r²SCAN run on low-density amorphous structure of InGaZnO₄ at 5.24 grams per cubic centimetre, O atom (bonded to 3 In and 1 Ga; to 2 In and 1 Ga without the defect; 2.65 Å from the defect) at interstitial H (charge -1; as H on metal; nearest metals Ga at 1.6 Å, In at 2.7 Å, Ga at 2.7 Å, Ga at 2.9 Å and Zn at 2.9 Å) (remark: not checked against measurements; a learned potential made the glass; usually not the lowest form at this charge; without the cell's charged background, about 0.2 eV higher per unit of positive charge; with the core hole its sign may differ) finished: initial-state O 1s binding-energy shift (relative to its element's mean in the defect-free film) = -0.20 eV, initial-state O 1s binding-energy shift (relative to the same atom without the defect) = -0.27 eV
HSE06-D3//r2SCAN+rVV10 run on acetylacetone (enol) adsorbed on bare bixbyite In2O3(111), coverage 0.56 per nm², reacted: split into C5H7O2 (on In) and H (on O), 1 O-H bond opened (remark: other products may be lower) finished: reactive adsorption energy from the gas (negative if exothermic) = -2.65 eV